Formula; Space group; Functional; Remark; ΔH_f [eV per atom]
V2TiReS8; Pmm2; r²SCAN+D3(BJ); -; -1.11
K2Cu2SSe; Amm2; DFT (r2SCAN); -; -0.85
Al₄N₃P; #121; SCAN; doubtful: it includes the strain energy of another functional's geometry; -1.23
Ta₂PtAg₃; #166; PET-MAD-S 1.6 (machine-learned potential); -; 0.35